Simulation summary

Crystal & Symmetry & System & Theory & Calculated bandgap [eV] \\
\hline
tetragonal SrLiSeF & P4/nmm & - & DD-PBE0 & 4.8 \\
trigonal Sn$_{3}$S$_{3}$Se$_{2}$Te & P3m1 & -0.8% biaxial strain in the (0001) plane & HSE06+D3(BJ) & 0.0 \\
YC & F-43m & - & HSE & 0.0 \\
rhombohedral InAl$_{6}$P$_{7}$ & R3m & - & TPSSh & 1.6 \\